First-principles data

1. TaW5Pt2 [P-4m2]: HSE06 (remark: doubtful: it includes the strain energy of another functional's geometry) mixing energy relative to W$_{3}$Pt and Ta$_{3}$Pt in the Pm$\bar{3}$n structure -9.613 meV/atom
2. triclinic In$_{2}$K$_{2}$I$_{5}$Br [P1]: HSE06 mean nearest-neighbour (NN) distance of bromine for a coordination number of 4 3.246 Å
3. monoclinic Ni$_{4}$TiZrHfAs$_{3}$P [Pm]: PBEsol ΔH$_{f}$ -0.87 eV per atom
4. orthorhombic Ni$_{8}$Gd$_{2}$SiGe [Immm]: PBEsol mean nearest-neighbour (NN) distance of germanium for a coordination number of 8 2.410 Å
5. trigonal AlIn$_{3}$N$_{3}$P [P3m1], C$_{\mathrm{N}}$ (next to 1 Al), substitution level 1/12: SevenNet-0 (machine-learned potential) substitution energy E$_{sub}$ 2.57 eV
6. tetragonal MnCaAsH [P4/nmm]: PBEsol+DMFT largest lasting magnetic moment of any d shell in the paramagnetic regime 3.668 Bohr magnetons, largest instantaneous d-shell magnetic moment 3.805 Bohr magnetons
7. tetragonal Pd$_{2}$Ni$_{2}$GeTi [P4mm]: r²SCAN volume per atom 13.9 Å³ per atom
8. monoclinic Pd-Ni compound Pd$_{3}$Ni$_{2}$ [C2/c], (0 0 1) surface, t$_{film}$ = 8.6 Å: PBEsol N(E) within ~0.2 eV of E$_{F}$ 1.642 states/eV per atom, spin polarisation near the Fermi level -76.86 %, max. atomic spin moment m$_{s}$ 0.911 Bohr magnetons